DFT results

HSE12 gives cubic ScNiZnAl (F-43m) a lowest optical phonon frequency at Γ (imaginary shown as negative) of 104.0 cm^-1.
LDA gives tetragonal Hg2SnSiAs4 (I-42m) (remark: doubtful: it includes the strain energy of another functional's geometry) an E_f of 0.04 eV atom⁻¹.